Computed values

formula, symmetry, case, method, result, experiment
LiAu3Ga3, R-3, -, DFT (r2SCAN), mass per unit volume 10.53 g/cm³; E_compound − E_competing phases 0 meV atom⁻¹; E_coh 3.25 eV atom⁻¹; total DOS at the Fermi energy 0.25 per eV per atom, -
Ta18RhGe11, C2, no spin, DFT (r2SCAN), mass per unit volume 13.96 g/cm³; E_coh 6.73 eV atom⁻¹; total DOS at the Fermi energy 0.399 per eV per atom, -
CdInBr3 (cadmium indium bromide), "Pnma, no. 62", -, r2SCAN+rVV10, mass per unit volume 5.26 g/cm³; E_compound − E_competing phases -2 meV atom⁻¹; E_coh 2.59 eV atom⁻¹, -
Ca3Ni4As4 (calcium nickel arsenide), "Immm, no. 71", -, DFT (r2SCAN), mass per unit volume 5.60 g/cm³; E_compound − E_competing phases 1 meV atom⁻¹; E_coh 4.13 eV atom⁻¹; total DOS at the Fermi energy 0.53 per eV per atom, -
RhBi7Si8O28, "P1, no. 1", -, DFT (r2SCAN), mass per unit volume 6.44 g/cm³; E_compound − E_competing phases 67 meV atom⁻¹; E_coh 5.34 eV atom⁻¹, -
Hg2GeTe4, "I-4, no. 82", -, r2SCAN+rVV10, mass per unit volume 7.17 g/cm³; E_compound − E_competing phases -17 meV atom⁻¹; E_coh 2.35 eV atom⁻¹, -
intermetallic KAu3Tl4, "P4/mmm, no. 123", -, DFT (r2SCAN), mass per unit volume 10.74 g/cm³; E_compound − E_competing phases 15 meV atom⁻¹; E_coh 2.58 eV atom⁻¹; total DOS at the Fermi energy 0.41 per eV per atom, -
Mn2Co3Si, P-3m1, -, DFT (r2SCAN), mass per unit volume 7.87 g/cm³; E_compound − E_competing phases 24 meV atom⁻¹; E_coh 4.57 eV atom⁻¹; total DOS at the Fermi energy 0.23 per eV per atom, -
Y3CuO6 (yttrium copper oxide), "P-1, no. 2", -, DFT (r2SCAN), mass per unit volume 5.50 g/cm³; E_compound − E_competing phases 20 meV atom⁻¹; E_coh 6.40 eV atom⁻¹, -
B2 yttrium monoantimonide, -, spin-paired calculation, DFT (r2SCAN), mass per unit volume 6.37 g/cm³; E_coh 4.28 eV atom⁻¹; total DOS at the Fermi energy 0.505 per eV per atom, "YSb (Fm-3m): cohesive energy 911 kJ/mol (heats of formation); YSb (cubic, Fm-3m): density 5.97 g/cm³"
kappa-carbide AlCo3C, -, -, DFT (r2SCAN), mass per unit volume 6.97 g/cm³; E_compound − E_competing phases 112 meV atom⁻¹; E_coh 5.18 eV atom⁻¹; total DOS at the Fermi energy 0.35 per eV per atom, -
Li3Bi3Si2O10, Pc, -, DFT (r2SCAN), mass per unit volume 6.06 g/cm³; E_compound − E_competing phases 66 meV atom⁻¹; E_coh 4.85 eV atom⁻¹, -
Sc6Te2Se, "C2/m, no. 12", -, DFT (r2SCAN), mass per unit volume 4.89 g/cm³; E_compound − E_competing phases 28 meV atom⁻¹; E_coh 4.47 eV atom⁻¹; total DOS at the Fermi energy 0.59 per eV per atom, -
intermetallic TmNb2Al4, "I4/mmm, no. 139", -, r2SCAN+rVV10, mass per unit volume 6.04 g/cm³; E_compound − E_competing phases 6 meV atom⁻¹; total DOS at the Fermi energy 0.42 per eV per atom, -
Sb4SeS2, "R-3m, no. 166", -, optB88-vdW, mass per unit volume 5.42 g/cm³; E_compound − E_competing phases 43 meV atom⁻¹; total DOS at the Fermi energy 0.04 per eV per atom, -
DyCuIn, F-43m, -, DFT (r2SCAN), mass per unit volume 8.31 g/cm³; E_compound − E_competing phases 107 meV atom⁻¹; total DOS at the Fermi energy 1.09 per eV per atom, -